Simulation summary

Sr3P2S8 (R-3c), at 300 K; r²SCAN+rVV10; phonon frequency below which 50% of the heat is carried 36 cm⁻¹; phonon frequency below which 90% of the heat is carried 123 cm⁻¹
YN (P63/mmc), at 300 K; r2SCAN; phonon frequency below which 50% of the heat is carried 93 cm⁻¹; phonon frequency below which 90% of the heat is carried 189 cm⁻¹
LaOI (P4/nmm), at 300 K; r²SCAN+rVV10; phonon frequency below which 50% of the heat is carried 55 cm⁻¹; phonon frequency below which 90% of the heat is carried 301 cm⁻¹
HgZnSe2 (P-4m2), at 300 kelvin; r²SCAN+rVV10; phonon frequency below which 50% of the heat is carried 50 cm⁻¹; phonon frequency below which 90% of the heat is carried 103 cm⁻¹